Computed values

Q: What does PBE+D3 give for a Ge dopant on an Al site (Ge_Al) in AlN (aluminium nitride) (space group No. 216) (1 in 27)?
A: The substitution energy is 4.09 eV.

Task: estimate the DFT-PBEsol result for a Ga dopant on an Al site (Ga_Al) in Al2Cu (space group No. 71) (1 in 18).
Answer: substitution energy 0.04 eV

Task: estimate the DFT-PBE result for a Hg dopant on an Al site (Hg_Al) (next to 4 N) in Ga2Al2N3As (space group No. 156) (1 in 8).
Answer: substitution energy 3.67 eV

Task: estimate the MACE-MPA-0 (machine-learned potential) result for Zr substituting for Ti in TiMo3Al3 (space group R3) (1 in 5).
Answer: substitution energy 0.66 eV

Q: What does DFT (LDA) give for a Bi dopant on a Mo site (Bi_Mo) in NbMoS2Se2 (space group No. 187) (1 in 4) (remark: doubtful: it includes the strain energy of another functional's geometry)?
A: The substitution energy is 4.99 eV.

Task: estimate the rev-vdW-DF2 result for an O dopant on a N site (O_N) (site 2 of 2) in BN (boron nitride) (space group No. 187) (1 in 18).
Answer: substitution energy 1.41 eV

Q: What does LAK give for a Hf dopant on a Sc site (Hf_Sc) (site 2 of 2) in YSc2Al2N5 (space group No. 160) (1 in 8) (remark: doubtful: it includes the strain energy of another functional's geometry)?
A: The substitution energy is -0.29 eV.

Q: What does DFT-PBE give for a B dopant on a N site (B_N) (next to 4 Hf and 2 Ti) in HfTi2N3 (space group No. 139) (1 in 15) (remark: doubtful: it includes the strain energy of another functional's geometry)?
A: The substitution energy is 2.93 eV.

Task: estimate the r2SCAN+D3(BJ) result for a substitutional N atom (N_C) in a sheet of C (carbon) (1 in 54) (remark: doubtful).
Answer: substitution energy 0.54 eV

Task: estimate the DFT-PBE result for a Sn dopant on a Ga site (Sn_Ga) (site 3 of 3) in GaAlAs2 (space group No. 156) (1 in 9) (remark: doubtful: it includes the strain energy of another functional's geometry).
Answer: substitution energy 1.22 eV

Q: What does DFT (LDA) give for Ge substituting for Ga in InGaSe2 (space group P63mc) (under -1.5% of biaxial strain in the (0001) plane, 1 in 8) (remark: doubtful: it includes the strain energy of another functional's geometry)?
A: The substitution energy is 1.43 eV.

Q: What does r2SCAN+rVV10 give for a Cd dopant on a Ga site (Cd_Ga) (site 3 of 3) in Ga3AlAs2P2 (space group No. 1) (1 in 12) (remark: doubtful: it includes the strain energy of another functional's geometry)?
A: The substitution energy is 1.56 eV.

Task: estimate the DFT-PBE result for a Sb dopant on a Te site (Sb_Te) in CdHg3Se2Te2 (space group No. 35) (1 in 8) (remark: doubtful).
Answer: substitution energy 1.02 eV

Task: estimate the DFT-PBEsol result for Al substituting for Si (site 1 of 2) in WMoSi2C4 (space group P3m1) (1 in 8).
Answer: substitution energy 0.83 eV

Q: What does DFT-PBE give for a P dopant on a C site (P_C) in Si5C (space group No. 156) (1 in 4)?
A: The substitution energy is -2.05 eV.

Task: estimate the PBEsol+D3(BJ) result for O substituting for N (site 6 of 6) in In2AlN3 (space group P3m1) (1 in 18) (remark: doubtful: it includes the strain energy of another functional's geometry).
Answer: substitution energy -1.36 eV

Q: What does DFT (LDA) give for an In dopant on a W site (In_W) (site 1 of 4) in W4SSe7 (space group No. 156) (1 in 12) (remark: doubtful: it includes the strain energy of another functional's geometry)?
A: The substitution energy is 4.25 eV.

Q: What does MACE-MPA-0+D3(BJ) (machine-learned potential) give for a Cl dopant on a S site (Cl_S) in 1T-SnSSe (1 in 9)?
A: The substitution energy is -0.70 eV.

Task: estimate the DFT-PBE result for an In dopant on a Si site (In_Si) (12-fold site) in TiSi2 (titanium disilicide) (space group No. 15) (1 in 20) (remark: doubtful: it includes the strain energy of another functional's geometry).
Answer: substitution energy 1.55 eV

Task: estimate the MACE-MPA-0 (machine-learned potential) result for a Pb dopant on a Ba site (Pb_Ba) (site 3 of 3) in Ba4Nb2O9 (space group No. 176) (1 in 8).
Answer: substitution energy 3.42 eV

Task: estimate the revTPSS result for a Mg dopant on a Si site (Mg_Si) (site 9 of 11) in GeSi11 (space group No. 156) (1 in 44) (remark: doubtful: it includes the strain energy of another functional's geometry).
Answer: substitution energy 1.89 eV

Q: What does r2SCAN+D3(BJ)-ATM give for Se substituting for S (site 2 of 5) in a sheet of Hf2Zr3S10 (1 in 20) (remark: doubtful: it includes the strain energy of another functional's geometry)?
A: The substitution energy is 0.49 eV.

Q: What does PET-OMAD-S (machine-learned potential) give for a Ga dopant on a Zn site (Ga_Zn) in Pt6ZnSn (space group No. 123) (1 in 4)?
A: The substitution energy is -0.51 eV.

Q: What does BLYP give for a Cd dopant on a Zn site (Cd_Zn) (site 2 of 3) in Mg2Zn3O5 (space group No. 160) (1 in 9) (remark: doubtful: it includes the strain energy of another functional's geometry)?
A: The substitution energy is 1.10 eV.